When WC(101̄0) [P6̄m2]/Mg(101̄1) [P6₃/mmc], lattice match 3 is calculated with r2SCAN+rVV10, the work of separation is 2.64 J/m2, the smallest cross-interface atomic separation is 2.12 angstrom and the CPD is 1.58 eV.
When a film of In(101) on Nb₂O₅(111) is calculated with r2SCAN+rVV10 with HSE06 band edges, the Schottky barrier to the conduction band is 0.460 eV.
When TaS₂(0001) [P6₃/mmc]/Ca₂Ge(100) [Pnma] is calculated with r2SCAN+rVV10 with HSE06 band edges (remark: this method failed a lab check: a barrier's change between two metals on one substrate), the Schottky barrier to the conduction band is 0.828 eV and the Schottky barrier to the valence band is -0.134 eV.
We ran r2SCAN+rVV10 with HSE06 band edges on a Li₂CN₂(101) [I4/mmm]/SiO₂(011̄1) [P3₂21] stack and found that its band offset VBM(Li₂CN₂) − VBM(SiO₂) is 2.41 eV and its band offset CBM(Li₂CN₂) − CBM(SiO₂) is -0.538 eV.